polar orthorhombic (Pca21) ZrO2 with Gd on 6.25% of the cation sites and Nb on 6.25% of the cation sites, zero pressure, single Zr28Gd2Nb2O64 SQS realization, lowest switching path found with all atoms free to move independently, 32 f.u. by r²SCAN+rVV10 (remark: 4f levels left out) -> volume per cation site (at the transition state) 34.29 Å³, calculated band gap (at the transition state) 3.8 eV
gas-phase reaction MoH2Cp2 + SiH3OH → MoH(OSiH3)Cp2 + H2, second reactant: a molecular model of a lone silanol, in its smallest model; surface modeled: silica by ωB97X-D3(BJ) -> activation entropy at 298 K and 1 bar (from separated reactants, singlet path) -157.3 J/(mol K), zero-point contribution to the activation enthalpy (from separated reactants, singlet path) -8.3 kJ/mol
a-InGaZnO (In:Ga:Zn = 4:1:1), O atom (bonded to 3 In and 1 Zn at 2.01 to 2.27 Å), pristine structure from quench run 2 by HSE06 on r²SCAN geometries (remark: such values missed their lab check; a learned potential made the glass) -> quadrupole coupling C_Q of ¹⁷O -1.38 MHz
glassy SiO2, one CH4 molecule, single-cell bottleneck in a ring containing 9 silicon and 9 oxygen atoms, center-to-nearest-atom distance 2.05 Å in the pristine glass, closest approach 1.96 Å between H and O by r²SCAN+rVV10 (remark: a learned potential made the glass) -> length of the hop over the barrier 6.3 Å, largest net move of an atom of the glass in the hop over the barrier 0.5 Å, barrier of that single hop from its shallower side (at coarser settings) 1.53 eV, barrier of that single hop from its deeper side (at coarser settings) 1.91 eV
OH-terminated α-Al2O3(0001) with 15.3 bridging OH nm⁻², band of the O-Si stretch of SiH3 bonded to O (mixed with the antisymmetric deformation of SiH3 bonded to O; skeletal bend at Al bonded to six O; one mode per cell) at the reacting site after the step O-H* + SiH3(NSi2H6) → O-SiH3* + disilazane, lateral cell size 1.4 nm² by r²SCAN+rVV10 (remark: not checked against measurements; the product may have lower forms) -> infrared intensity (per cell, field normal to the surface) 61 km/mol
gas-phase reaction AlH2(OiPr) → AlH3 + Me2CO by r²SCAN-D4//PBE0-D3(BJ) (remark: not checked against measurements; the saddle lies below the separated products) -> activation enthalpy at 298 K (one step) 112.1 kJ/mol
polar orthorhombic Hf0.5Zr0.5O2 (space group 29) with cation-site Yb at 18.8% and compensating O vacancies on 4.69% of the O sublattice, relaxed lattice parameters and positions (zero stress), one Hf13Zr13Yb6O61 SQS, no configurational averaging by r2SCAN (remark: not checked against measurements; the polar phase is strongly distorted) -> mean optical permittivity 4.64
bare C54-TiSi2(001), surface Si atom (bonded to 2 Si and 3 Ti, and to F of the adsorbate; 0.1 Å below the adsorbate-free surface's top heavy atom) beside reacted WF6 (split into F4W (on Si and Ti), F (on Si and Ti) and F (on Ti)), coverage 0.64 per nm² by RPBE ΔSCF on r²SCAN+rVV10 geometries (remark: its lab check passed, but had no case like this; the thin slab distorts; the surface is metastable, as it has a lower form; other products may be lower) -> core-level Si 2p3/2 binding energy (from the Fermi level, calibrated to one measured line) 100.18 eV, core-level Si 2p3/2 binding-energy shift (relative to the substrate's own line) 1.11 eV
OH-terminated a-MoO3 (4.1 OH/nm²) as a model for molybdenum native oxide, reaction O-H* + Si(nPr)(OMe)3 → O-Si(nPr)(OMe)2* + MeOH (Si(nPr)(OMe)3 = trimethoxy(propyl)silane), lateral cell area: 1.46 nm² by rev-vdW-DF2//r²SCAN+rVV10 (remark: not checked against measurements; one patch of a glass that a learned potential made) -> reaction energy (from the separated reactants to the adsorbed products) -0.62 eV, reaction energy (from the separated reactants to the separated products) -0.33 eV, desorption energy of the gaseous product 0.29 eV
ferroelectric orthorhombic hafnium(IV) oxide, complex formed by a H interstitial defect and a Hf vacancy (H_i–V_Hf), charge -3, C1 symmetry, local vibrational mode: the 2nd highest of 2, a bend or wag of H across its bond to O by RPBE at r²SCAN's lattice -> harmonic wavenumber 853 cm-1
diamond cubic Si (Fd-3m), interstitial Fe, charge +1, spin 3/2, about C3v symmetry, nucleus: Si with 4 Si at 2.36 to 2.42 Å and 1 Fe at 2.70 Å, 2.7 Å from the atom with the most spin, mean of 3 alike by HSE06 (remark: the isotropic part lacks core polarization) -> principal ²⁹Si hyperfine value (smallest in size) -4.56 MHz, principal ²⁹Si hyperfine value (middle in size) -5.32 MHz, principal ²⁹Si hyperfine value (largest in size) -8.13 MHz
amorphous Si3N4 with 4.3 NH2 and 4.3 NH per nm², reaction N-H* + Hf(MeCp)2Me(OMe) → N-Hf(MeCp)2(OMe)* + CH4 (Hf(MeCp)2Me(OMe) = methoxo(methyl)bis(methylcyclopentadienyl)hafnium) at a full inhibitor layer of butanal (bound by butanal → C4H8O*; 0.9 per nm²), 1.16 nm² cell, gas at 10 Pa by transition-state theory on HSE06-D3(BJ)//r²SCAN+rVV10 (remark: not checked against measurements; its edge-sharing tetrahedra may be unusually reactive; one patch of a glass that a learned potential made; the slab has a lower form; with estimated vibrations) -> Arrhenius activation energy of the reaction from the adsorbed state (250 °C) 0.99 eV, log10 of the rate constant of the reaction from the adsorbed state in s⁻¹ (250 °C) 1.3, log10 of the reverse rate constant in s⁻¹ (250 °C) -4.3, log10 of the reaction probability per collision (250 °C) -6.9
amorphous indium zinc oxide (In:Zn = 1:2 in atomic ratio) with interstitial fluorine, site occupied as fluoride at defect charge -1, Zn cations 2.02, 2.13 and 2.48 Å from F, electron chemical potential at the CBM, ½F2 reference state by DD-PBE0 (remark: a learned potential made the glass; not checked against measurements; one site in one model) -> formation energy (charge -1) -3.29 eV
clean Cu(111) surface, Sn atom (in ClSn; bonded to Cl, and to 3 Cu of the surface) of reacted SnCl4 (split into Cl2Sn (on Cu) and 2 × Cl (on Cu)), coverage = 1.14/nm2 by PBEsol ΔSCF on r²SCAN+rVV10 geometries (remark: its lab check passed, but had no case like this; its calibration, in a metal, may not carry over; other products may be lower) -> core-level Sn 3d5/2 binding energy (from the Fermi level, calibrated to one measured line) 485.59 eV
underdense amorphous InGaZnO4 of density 5.53 g/cm³, O atom (bonded to 3 In and 1 Zn; 3.91 Å from the defect) at an O vacancy (charge +2; the missing O was bonded to 2 In and 1 Ga; nearest metals In at 2.1 Å, In at 2.5 Å, Ga at 2.6 Å, Ga at 3.2 Å and Zn at 3.6 Å) by LAK on r²SCAN geometries (remark: such values missed their lab check; a learned potential made the glass; includes a lasting rearrangement of the glass) -> quadrupole coupling C_Q of ¹⁷O 2.04 MHz
SrRuO3/t-PbTiO3 (P4mm)/SrRuO3 (001) junction with RuO2-terminated electrodes at zero bias (short circuit), 17 cation-containing layers, PbO facing the electrodes, film at -3% equibiaxial strain, cubic SrRuO3 perovskite strained into registry with it, atomically abrupt, monodomain by TASK on r²SCAN+rVV10 geometries (remark: the same calculation in r2SCAN+rVV10 missed its lab check; sensitive to spin; carriers spilled into the film in r2SCAN+rVV10, so barriers and fields reflect a pinned band edge, not the interface; includes any change in the interface's bonding) -> change in the electron barrier on polarization switching (pointing away from the electrode minus toward it) 2.34 eV
thermal ALD of RhAl on Al/Rh-terminated RhAl(110) from RhCp(CO)2, then Al(N(CH3)2)3, then H2, doses: 10 Pa for 2 s then 100 Pa for 10 s then 100 Pa for 10 s, with 5 s purges by a mean-field microkinetic model on optB88-vdW//rev-vdW-DF2 (worse than guessing on published processes) (remark: this model missed its lab check; the model has no sink for the precursor's carbon, so any that stays limits growth; near this end, the cycles swing, perhaps falsely, and their mean is taken) -> lowest temperature of the ALD window (scanned from 50 to 400 °C) 325 °C
the reaction HCO* → CH* + O* on N-terminated ε-TaN(10-11) by rev-vdW-DF2 -> C-O distance in the transition state (breaking bond) 2.01 Å, magnitude of the transition state's imaginary frequency (rigid slab) 483 cm-1, net Bader charge on the adsorbate in the transition state -1.71 e, zero-point correction to the forward barrier -0.08 eV
CHCC(C)CHCHC on Ir(211) by rev-vdW-DF2 -> shortest bond from adsorbate C to surface Ir 2.01 Å, longest C-C bond length within the adsorbate 1.45 Å
the second transition state in the aqueous cleavage of the Si-N bond of Si(NH2)F2-NH2 (a cluster model of silicon nitride) by OH⁻, 3 further explicit waters, etchant at 1 mol/L, associative path; at this point: H transfer by B3LYP-D4/C-PCM -> Si-N distance (bond to the leaving group) 1.828 Å, magnitude of the imaginary frequency 466 cm-1
gaseous MgH(NH2), name: amidohydridomagnesium by PBE0-D3(BJ)//ωB97X-D3(BJ) (remark: not checked against measurements) -> vertical ionization energy 8.76 eV, adiabatic ionization energy 8.47 eV
CH2CN* → CH2* + CN* on Co/Si-terminated CoSi(100) by rev-vdW-DF2 -> C-C distance in the transition state (breaking bond) 1.92 Å, magnitude of the transition state's imaginary frequency (rigid slab) 272 cm-1, net Bader charge on the adsorbate in the transition state -1.50 e, zero-point correction to the forward barrier -0.05 eV
pair of neutral Ti and La atoms in vacuum, lowest-energy state found, with respect to the isolated atoms by scalar-relativistic PBE0 (remark: not checked against measurements) -> interaction energy (1.3 Å apart) 43.63 eV, interaction energy (1.4 Å apart) 27.82 eV, interaction energy (1.5 Å apart) 17.32 eV, interaction energy (1.6 Å apart) 10.18 eV, interaction energy (1.8 Å apart) 2.298 eV, interaction energy (2 Å apart) -0.610 eV
an adlayer of CH2CHCHCH2 on Mo(110), 1.12 nm² cell by rev-vdW-DF2 (remark: a forced packing, past saturation) -> mean adsorption energy per adsorbate (negative if bound) (4.5 per nm²) -1.67 eV
Pt3Ti (Pm-3m), slip by 1/2[110] on (001), between atomic planes 1.96 Å apart by r2SCAN (remark: not checked against measurements) -> unstable stacking fault energy (relaxed only along the normal) 900 mJ/m², fraction of the slip at the energy's maximum (relaxed only along the normal) 0.45, greatest restoring stress (relaxed only along the normal) 13.57 GPa, fault energy after the whole slip (relaxed only along the normal) -28.2 mJ/m²
a-InGaZnO (In:Ga:Zn = 2:1:3), Zn atom (bonded to 5 O; to 4 O without the defect; 2.91 Å from the defect) at interstitial H (charge -1; as a hydroxyl; nearest metals Zn at 2.5 Å, Zn at 2.6 Å, In at 2.7 Å, In at 2.9 Å and Zn at 2.9 Å) by r2SCAN (remark: such values missed their lab check; a learned potential made the glass; it may ionize in a larger cell; metals trap two of the electrons, and in HSE06 such forms are almost never as stable as charge +1) -> quadrupole coupling C_Q of ⁶⁷Zn 21.0 MHz, field-gradient asymmetry η 0.17
the reaction C2H4* → CH2CH* + H* on Ru(0001) by rev-vdW-DF2 -> C-H distance in the transition state (breaking bond) 1.57 Å, magnitude of the transition state's imaginary frequency (rigid slab) 816 cm-1, net Bader charge on the adsorbate in the transition state -0.40 e, zero-point correction to the forward barrier -0.13 eV
a shorted capacitor of monoclinic (P21/c) ZrO2 (001) between Mo(110) electrodes, 8 cation planes thick, clamped to the polar phase's lattice, twofold axis a along the polar phase's long axis, bcc Mo strained to fit the film, abrupt single-domain model, at the wider of its two interfaces by r²SCAN+rVV10 (remark: not checked against measurements; the film reconstructed here) -> distance from the film's outermost cations to the electrode's first plane 2.76 Å, buckling of the electrode's first plane 0.30 Å, Bader charge of the nearer half of the electrode 1.54 e/nm², mean Bader charge of the film's outermost O -1.28 e, greatest height of the film's O beyond its outermost cations 1.29 Å
the reaction TiI4* → TiI3* + I* on Si-terminated TiSi(210) (axes b < c < a) by r²SCAN+rVV10//rev-vdW-DF2 (remark: this method puts whole depositions too far uphill) -> reaction energy (each species adsorbed separately) -0.25 eV
a free-standing (111) film of 5 cation layers cut from polar orthorhombic (Pca21) ZrO2, polar axis c, with 2 × (O replaced by 2 F) on each face per 46 Å² cell by one-shot HSE06 on r²SCAN+rVV10 orbitals and geometries (remark: not checked against measurements; includes the effect of the field from its faces' net charge; it may have no barrier to the lower form; only metastable) -> excess energy per surface area (mean of both faces, relative to the crystal and free HF and H2O at 0 K) -0.150 J/m², energy relative to the bulk monoclinic (P21/c) phase and free HF and H2O at 0 K 19.6 meV per cation, energy change from the bare film (per O replaced by 2 F, taking up HF and giving off H2O, negative if favorable) -1.993 eV
the aqueous cleavage of the Si-O bond of Si(OH)-O at a corner of the cage Si4O6, whose other corners bear H (a cluster model of SiO2) by HF, 3 further explicit waters, etchant at 1 mol/L, associative path by ωB97M-V/SMD//B3LYP-D4 (remark: this method missed its lab check) -> Gibbs energy of the reactant complex relative to the separated reactants (25 °C) 28.5 kJ/mol, Gibbs energy of the first transition state relative to the separated reactants (Si-F forms, 25 °C) 43.7 kJ/mol, Gibbs energy of the intermediate relative to the separated reactants (adduct, 25 °C) 26.0 kJ/mol, Gibbs energy of the product complex relative to the separated reactants (25 °C) -59.3 kJ/mol
gaseous MoMeF, name: fluoro(methyl)molybdenum by ωB97M-V//ωB97X-D3(BJ) (remark: not checked against measurements) -> vertical ionization energy 8.04 eV, adiabatic ionization energy 7.93 eV, vertical electron affinity 0.70 eV